DFT results

formula & space group & case & functional & remark & atomic volume [Å³/atom] \\
\hline
RhCu & P4mm, #99 & - & r2SCAN+SOC & - & 13 \\
ordered In$_{0.5}$Ga$_{0.5}$N & R$\bar{3}$m, #166 & at 6 GPa & DFT-r2SCAN & - & 11 \\
LaAgCdSb$_2$ & P3m1, #156 & - & DFT-PBEsol & - & 27 \\
TaMo$_2$N & C2/m, #12 & - & DFT-r2SCAN & - & 14 \\
ScAl$_2$Si$_2$ & P$\bar{3}$m1, #164 & - & r2SCAN-L & - & 18 \\
GdSnC & P4/nmm, #129 & - & DFT-HSE06 & doubtful: it relaxed to a cell whose proportions differ from the given one's by over 8% & 21 \\
ordered Mg$_2$Ge$_{0.5}$Si$_{0.5}$O$_4$ & P3m1, #156 & - & PET-OMAD-S+D3(BJ) (machine-learned potential) & - & 11 \\
CaCd2In & Fm-3m & - & DFT-PBEsol & - & 23 \\
Co$_4$Al$_3$Si & P4/mmm, #123 & - & MACE-MPA-0 (machine-learned potential) & - & 11 \\
CsK2BiF6 & R3 & - & r2SCAN+rVV10 & - & 21 \\
ordered Mg$_{0.5}$Zn$_{0.5}$Y & P4/mmm, #123 & - & DFT-r2SCAN & - & 25 \\
KNa$_2$Au$_3$P$_2$ & R$\bar{3}$m, #166 & - & revPBE0 & - & 24 \\
ordered In$_{0.6}$Al$_{0.4}$P$_{0.4}$Sb$_{0.6}$ & R3m, #160 & -1.5% uniaxial strain along [1-100] & DFT-PBEsol & - & 28 \\
ordered Co$_4$Si$_{0.5}$Ge$_{0.5}$ & P4/m, #83 & - & DFT-r2SCAN & - & 11 \\
ScInAl2N4 & P2/m & - & DFT-PBEsol & - & 10 \\
NbV$_2$ & Fd$\bar{3}$m, #227 & - & optB88-vdW & - & 15 \\